[HISS] Si dangling bond (backed by two O and one Si) with added O near the interface of SiO2 on Si(001) (model 2), in the amorphous SiO₂, 0.9 Å away from interface 1 (remark: one site in one model; a lower structure may be missing; the passivant also bonds to other atoms; the same calculation in HSE06 missed its lab check): transition level above valence band of Si (+1/0) = 0.79 eV, transition level above valence band of Si (0/-1) = 1.31 eV
[DFT-r2SCAN] Si (silicon) (Fd3̄m, #227), silver interstitial at the extrinsic Frank partial, Burgers vector 1/3⟨111⟩, line along ⟨110⟩, fault plane (111), core structure: 5/7 ring, with every atom fourfold, one defect per 15.4 Å of line (remark: this method missed its lab check): binding energy to the dislocation (positive if they attract, Fermi level 0.16 eV above the valence band) = 1.05 eV, binding energy to the dislocation (positive if they attract, Fermi level 0.42 eV above the valence band) = 1.12 eV
[rev-vdW-DF2] bare Co(0001) substrate, ordered monolayer of the carboxylic acid C11H5F17O2 (R-COOH → RCOO* + ½ H2, R = 1H,1H,2H,2H-perfluorodecyl), 3.81 × 10¹⁴ molecules/cm², 2 per cell (remark: not checked against measurements): reaction energy per molecule (from the uncoated surface and the gas, negative if favourable) = -1.64 eV, reaction energy per area (from the uncoated surface and the gas, negative if favourable) = -6.2 eV/nm², work function of the uncoated surface = 5.23 eV
[r²SCAN-D4/SMD//B3LYP-D4] aqueous cleavage of the Si-Sb bond of SiH2(OH)-SbH2 (a cluster model of antimony-doped silicon) by acid hydrolysis with H3O⁺, with 3 extra explicit water molecules and 1 M etchant, via an associative route (remark: this method missed its lab check; probably too high, as the hydronium must stay beside the bond): Gibbs energy barrier at 25 °C (largest rise from the reactants or any minimum reached first) = 107.5 kJ/mol, log10 of the Eyring rate per bond in s⁻¹ (25 °C, 1 mol/L of etchant) = -6.0